DFT results

compound	symmetry	case	functional	calculated band gap [eV]
Pb2ZrHfO6	P4/mmm	-	HSEsol	3.39
Ge2SSe	-	two-dimensional structure	PBE	1.32